Calculated properties

r2SCAN+U run on Lu₂TiO₅ (space group No. 82) finished: formation enthalpy = -3.7 eV per atom
r2SCAN meta-GGA run on TiCo₅Bi (space group No. 186) finished: formation enthalpy = 0.2 eV per atom
r2SCAN+rVV10 run on YMoSbO7 (space group P21/c) finished: formation enthalpy = -2.4 eV per atom
r2SCAN meta-GGA run on Sr₃MgGeP₄ (space group No. 62) finished: formation enthalpy = -1.0 eV per atom